First-principles data

compound & space group & theory & remark & E_form [eV/atom] \\
\hline
BaHg & Pm3̄m, no. 221 & PET-OMAD-S (machine-learned potential) & - & -0.54 \\
AlGaS₂Te & Imm2, no. 44 & DFT (LDA) & doubtful: it includes the strain energy of another functional's geometry & -0.80 \\
CaMg₃ & Fm3̄m, no. 225 & DFT (r2SCAN) & - & -0.05 \\
Ba₂SrZr₃O₉ & Pmm2, no. 25 & DFT-PBE & - & -3.29 \\